Calculated properties

Crystal & Case & Theory & Remark & Result \\
\hline
H/Si(111) (initially one H atop each surface Si) with 7.8 × 10¹⁴ cm⁻² of the H replaced by Cl & recoil ejection of Cl from the surface, outermost Cl coordinated to 1 Si of the surface, one run after a 4.972 eV kick straight out along the normal, lateral cell area 1.15 nm², 0 K & r2SCAN molecular dynamics & - & maximum attractive force on the departing Cl atom 2.83 eV/Å; displacement of Cl along the outward surface normal at the maximum restoring force 0.51 angstrom; zenith angle of the direction of travel as the ejected Cl clears the surface 1 °; parallel kinetic energy E$_∥$ of Cl on clearing the surface 0.00 eV; substrate kinetic energy as the chlorine atom escapes from the surface 0.21 eV; max. displacement in the slab as the Cl gets clear 0.43 angstrom \\
BPSG with an atomic ratio B:P:Si = 3:2:14 (modeled as Si$_{28}$B$_6$P$_4$O$_{75}$) & reaction P-O + H2O → P-OH + H-O of one molecule with one P-O bond, single representative site, bond length 1.56 Å, bond angle 151° at the leaving O, nearest neighbors 4 O for the attacked P and 1 P and 1 Si for the leaving O & rev-vdW-DF2 on r2SCAN+rVV10 geometries & not checked against measurements; the glass is a bond-switching model; other bonds change too & insertion energy of the intact molecule from the gas phase to a site beside the bond in the empty glass -0.95 eV \\
amorphous Al$_2$O$_3$ with 7.2 OH/nm² & tetrakis(dimethylamido)hafnium adsorbed on a full inhibitor layer of bis(dimethylamino)dimethylsilane (bound by SiMe2(NMe2)2 + H* → SiC4H12N* + C2H7N; 1.8 per nm²), less one molecule per cell,, supercell area of 1.11 nm² & transition-state theory on rev-vdW-DF2//r2SCAN+rVV10 & not checked against measurements; crowded by its periodic images; one patch of a glass that a learned potential made; the slab has a lower form; with estimated vibrations & Arrhenius desorption activation energy of the intact molecule at 250 °C 1.15 eV; log10(k$_{des}$/s⁻¹) for molecular desorption at 150 °C 8.5; log10(k$_{des}$/s⁻¹) for molecular desorption at 250 °C 11.2; log10(k$_{des}$/s⁻¹) for molecular desorption at 350 °C 12.9 \\
GaAs (gallium(III) arsenide) & interstitial Ru atom, charge state +2 & DFT-r2SCAN & - & ⟨q$_{Bader}$⟩ over 4 Ga atoms at 2.6 Å from the defect centre 0.67 e; ⟨q$_{Bader}$⟩ over 6 As atoms at 2.8 Å from the defect centre -0.66 e; ⟨q$_{Bader}$⟩ over 5 Ga atoms at 4.7 Å from the defect centre 0.67 e \\
amorphous HfO$_2$ with 6.7 OH/nm² & reaction O-H* + Hf(NEtMe)4 → O-Hf(NEtMe)3* + HNEtMe (Hf(NEtMe)4 = tetrakis(ethylmethylamido)hafnium) at a full inhibitor layer of trimethoxy(propyl)silane (bound by Si(nPr)(OMe)3 + H* → SiC5H13O2* + CH4O; 2.5 per nm²), less one molecule per cell,, supercell area 1.19 nm², p$_{gas}$ = 10 Pa & transition-state theory on ωB97M-V//r2SCAN+rVV10 & not checked against measurements; crowded by its periodic images; one patch of a glass that a learned potential made; with estimated vibrations & Arrhenius activation energy referenced to the adsorbed state at 250 °C 1.19 eV; log k (base 10, k in s⁻¹) for the surface reaction from the adsorbed state at 250 °C -1.3 \\
the reaction NH2NH* → NHNH* + H* on N/Ti-terminated TiN(100) & - & optB88-vdW//rev-vdW-DF2 & not checked against measurements & energy of reaction with all species adsorbed separately 0.43 eV \\
LaCl3(10-10) & reaction La(hfac)2* + Cl* → La vacancy + LaCl(hfac)2(g) at a top La atom (originally bonded to 8 Cl), 1.96 nm² cell & r2SCAN+rVV10 & not checked against measurements & E$_{des}$(etch product) 4.45 eV \\
amorphous form of InGaZnO$_4$ & In atom (bonded to 5 O; 3.72 Å from the defect) at interstitial H (charge -1; as H on metal; nearest metals Ga at 1.7 Å, Zn at 1.8 Å, Ga at 2.9 Å, Zn at 2.9 Å and Ga at 3.2 Å) & DFT-r2SCAN & not checked against measurements; a learned potential made the glass; usually not the lowest form at this charge; without the cell's charged background, about 0.2 eV higher per unit of positive charge; with the core hole its sign may differ & initial-state indium 1s core-electron binding energy minus its mean value in the film without defects 0.03 eV; ΔE$_B$(In 1s, initial state) with respect to the same site in the defect-free cell 0.03 eV \\
gas-phase dissociative ionization e⁻ + HfCp(OH) → HfCp + OH⁺ + 2 e⁻ & - & B2GP-PLYP-D3(BJ)//ωB97X-D3(BJ) & not checked against measurements; spin-contaminated & thermodynamic energy threshold E$_{thr}$ at 0 K 18.72 eV \\
hydrogen interstitial (H_i) in a-In-Ga-Zn-O with In:Ga:Zn = 2:1:1 & 171-atom supercell, sample 6, E$_F$ at the CBM, referenced to ½H$_2$ & DFT-r2SCAN & a learned potential made the glass; not checked against measurements & E$_f$ at the most stable site (q = +1) -1.25 eV; defect formation energy at the lowest-energy site (q = -1, only the hydride counted for q = -1) 1.15 eV \\
isolated Sc⁰–Mn⁰ atom pair & lowest state found, E(AB) − E(A) − E(B) & scalar-relativistic CCSD(T) & not checked against measurements & pair potential V(r) at r = 0.6 Å 531.6 eV; pair potential V(r) at r = 0.7 Å 286.0 eV; pair potential V(r) at r = 0.8 Å 161.7 eV; pair potential V(r) at r = 0.9 Å 95.27 eV; pair potential V(r) at r = 1 Å 57.62 eV; pair potential V(r) at r = 1.1 Å 34.88 eV \\
the reaction Ru(acac)3* → Ru(CH3C(O)CHC(CH2)O)(acac)2* + H* on Ru(0001) precovered with 5.0 O per nm² & 1.59 nm² cell, acac: acetylacetonate & harmonic transition-state theory on optB88-vdW//rev-vdW-DF2 & the same calculation in rev-vdW-DF2 missed its lab check on clean surfaces' barriers; any barrier to entering the layer is left out; may be too fast, as any rise to the separated fragments isn't counted & log10 of the reactive sticking probability at 300 °C, assuming no blocking by the layer 0.0 \\
reaction between adsorbed Al(CH$_3$CH(CH$_2$)CH$_3$)3Br and adsorbed ScBr$_2$ that produces adsorbed Al(CH$_3$CH(CH$_2$)CH$_3$)2Br and adsorbed Sc(CH$_3$CH(CH$_2$)CH$_3$)Br$_2$ on Al$_3$Sc(111) terminated by aluminum and scandium & - & harmonic transition-state theory on RPBE//rev-vdW-DF2 & the saddle is only one stage's, and another may be higher; DFT didn't follow the whole path & log10(k$_f$/s⁻¹) at 200 °C, per site at unit coverages 10.8; log10(k$_f$/s⁻¹) at 300 °C, per site at unit coverages 11.3; log10(k$_f$/s⁻¹) at 400 °C, per site at unit coverages 11.6; 300 °C reverse rate constant per site at unit coverages, log10(k/s⁻¹) 4.0 \\
volume diffusion of C in fcc Rh & - & RPBE & the same calculation in r2SCAN missed its lab check & relative energy of substitutional C, referenced to the most stable C state there 1.27 eV; energy penalty for interstitial occupancy by C relative to its most stable state there 0.00 eV \\
gaseous SiMeBr & name: bromo(methyl)silicon & binary-encounter-Bethe (BEB) theory on Hartree-Fock orbitals with an ωB97M-V threshold & not checked against measurements & total electron-impact ionization cross section Q$_{ion}$(10 eV) 0.280 Å²; total electron-impact ionization cross section Q$_{ion}$(12 eV) 0.903 Å²; total electron-impact ionization cross section Q$_{ion}$(15 eV) 2.46 Å²; total electron-impact ionization cross section Q$_{ion}$(20 eV) 5.09 Å²; total electron-impact ionization cross section Q$_{ion}$(30 eV) 8.31 Å²; total electron-impact ionization cross section Q$_{ion}$(50 eV) 10.4 Å² \\
the gas-phase reaction GeCl3(OtBu) → GeCl3(OH) + Me2C=CH2 & - & ωB97M-V//PBE0-D3(BJ) & not checked against measurements & heat of reaction at 298 K (ΔH, negative if exothermic) 65.6 kJ/mol; free energy change ΔG for the reaction at 298 K, 1 bar 9 kJ/mol; free energy change ΔG for the reaction at 500 K, 1 bar -31 kJ/mol; free energy change ΔG for the reaction at 700 K, 1 bar -71 kJ/mol \\